Simulation summary

At the DFT (r2SCAN) level, intermetallic La3Ni2Al3 (Cmcm) shows a unscreened plasma energy of free electrons of 2.85 eV, a least unscreened plasma energy over polarisations of 2.30 eV, a lowest plasmon of 12.78 eV, a plasmonic quality −ε1/ε2 at 633 nm of 0.25, a sunlight absorbed by an opaque piece of 38 % and a daylight through a 10 nm film of 24 %.

According to r²SCAN+rVV10, chromium ruthenium antimonide (CrRuSb6) (C2/m) has a mean Bader charge (Cr) of 0.72 e, a mean Bader charge (Ru) of -0.48 e and a mean Bader charge (Sb) of -0.04 e.

At the r²SCAN+rVV10 level, lanthanum gallium telluride (La2Ga2Te) (R-3m) shows a states at the Fermi level per eV per atom of its element (La 5d) of 0.43, a states at the Fermi level per eV per atom of its element (La 4f) of 0.045, a states at the Fermi level per eV per atom of its element (Ga 4s) of 0.006, a states at the Fermi level per eV per atom of its element (Ga 4p) of 0.11, a states at the Fermi level per eV per atom of its element (Te 5s) of 0.001 and a states at the Fermi level per eV per atom of its element (Te 5p) of 0.060.

At the r²SCAN+rVV10 level, CTe2Y3 (C2/c) shows a states at the Fermi level of 0.38 per eV per atom.

At the DFT (r2SCAN) level, intermetallic FePd5Al2 (Pbam) shows an electrons per atom (filled shells, Fe 3d) of 6.4, a band centre from the Fermi level (filled shells, Fe 3d) of -3.69 eV, an electrons per atom (filled shells, Pd 4d) of 9.3, a band centre from the Fermi level (filled shells, Pd 4d) of -3.42 eV, an electrons per atom (filled shells, Al 3p) of 2.1 and a band centre from the Fermi level (filled shells, Al 3p) of -4.10 eV.

At the r²SCAN+U level, H2LiO8P2V (P21212) shows a hole mass (along c) of 2.2 m_e, a hole mass (along b) of 4.1 m_e and a hole mass (along a) of 4.8 m_e.

According to DFT (r2SCAN), BMgO3Rb (P213) has an electron effective mass of 0.52 m_e.

At the r²SCAN+rVV10 level, C15H13NO2 (P-1) shows a formation energy of -0.04 eV/atom.